AlN (Fm-3m): calculated and measured properties

### Bulk modulus
| source | value | notes |
|---|---|---|
| PET-OMAD-S (machine-learned potential) | 252.1 GPa | calculated |
| PW91 | 252.9 GPa | calculated |
| PBEsol+D3 | 265.2 GPa | calculated |
| DFT (PBE) | 251.9 GPa | calculated |
| vdW-DF2 | 209.5 GPa | calculated |
| DFT (PBEsol) | 263.4 GPa | calculated |
| DFT-LDA | 267.5 GPa | calculated |
| PET-OMAD-S+D3(BJ) (machine-learned potential) | 265.9 GPa | calculated |
| HSE06 hybrid DFT | 280.7 GPa | calculated |
| RPBE | 242.7 GPa | calculated |
| r2SCAN+SOC | 278.6 GPa | calculated |
| PET-OMat-S (machine-learned potential) | 227.4 GPa | calculated |
| SevenNet-l3i5 (machine-learned potential) | 268.6 GPa | calculated |
| r2SCAN meta-GGA | 277.1 GPa | calculated |
| experiment | 221 GPa | rock-salt, high-pressure phase, zero-pressure value, energy-dispersive XRD |

### Lattice constant a
| source | value | notes |
|---|---|---|
| DFT (PBEsol) | 4.045 Å | calculated |
| DFT (PBE) | 4.069 Å | calculated |
| HSE06 hybrid DFT | 4.031 Å | calculated |
| r2SCAN meta-GGA | 4.034 Å | calculated |
| experiment | 4.04 Å | rocksalt |
| experiment | 4.045 Å | rock-salt (B1), X-ray powder diffraction |